Computed values

intermetallic VFeNiPt (space group P4/mmm), superlattice with a 1 + 1 repeat by DFT-LDA (remark: doubtful) => net magnetic moment μ 0.2 μ_B/atom
magnesium manganese selenide MgMnSe2 (space group P4/mmm), superlattice with a 1 + 1 repeat by MVS (remark: not the ground state) => net magnetic moment μ 1.2 μ_B/atom
Mo3MnIn2C2 (space group P3m1) by DFT (PBEsol) => net magnetic moment μ 0.2 μ_B/atom
cobalt nickel silicide CoNiSi2 (space group Pmm2), superlattice with a 1 + 1 repeat by HSE06 hybrid DFT => net magnetic moment μ 0.1 μ_B/atom